A (012)-oriented surface of orthorhombic V₆O₁₃ (vanadium oxide) (Fmmm) (0.5 O (out of VO) termination above V) was studied in DFT-r2SCAN, where its outward shift δz of outer O atoms with respect to mid-slab equals 0.13 Å. A (011̄)-oriented surface of triclinic Nb₂S₉ (niobium sulfide) (P1̄) (3 S termination above S) was studied in r2SCAN+rVV10, where its outward shift δz of outer S atoms with respect to mid-slab equals 0.02 Å. A (010)-oriented surface of monoclinic Li₅NbO₅ (lithium niobium oxide) (C2/m) (Li₅NbO₅ termination above Li₅NbO₅) was studied in DFT-r2SCAN, where its outward shift δz of outer Nb atoms with respect to mid-slab equals -0.15 Å. The (131) surface of Sc3SiSe2 (C2/c) (ending in Sc3SiSe2 over Sc3SiSe2) was studied in DFT-r2SCAN, where its outward shift δz of outer Se atoms with respect to mid-slab equals 0.13 Å and its outward shift δz of outer Si atoms with respect to mid-slab equals 0.12 Å. The (100) surface of LaMgNi4 (F-43m) (ending in half a plane of Mg over 2 Ni) was studied in DFT-r2SCAN, where its outward shift δz of outer Mg atoms with respect to mid-slab equals -0.23 Å. Within r2SCAN+rVV10, a (101̄4)-oriented surface of rhombohedral NaDySe₂ (sodium dysprosium selenide) (R3̄m) (NaDySe₂ termination above NaDySe₂) is found to have an outward shift δz of outer Se atoms with respect to mid-slab of 0.05 Å, an outward shift δz of outer Dy atoms with respect to mid-slab of -0.19 Å and an outward shift δz of outer Na atoms with respect to mid-slab of 0.02 Å. The (201) surface of La2Rh2In (P4/mbm) (ending in Rh over La) was studied in DFT-r2SCAN, where its outward shift δz of outer Rh atoms with respect to mid-slab equals -0.46 Å. cubic Fe-Ir compound Fe₃Ir(110) (Fm3̄m) (Fe₃Ir termination above Fe₃Ir) was studied in DFT-r2SCAN, where its outward shift δz of outer Fe atoms with respect to mid-slab equals 0.02 Å and its outward shift δz of outer Ir atoms with respect to mid-slab equals -0.09 Å.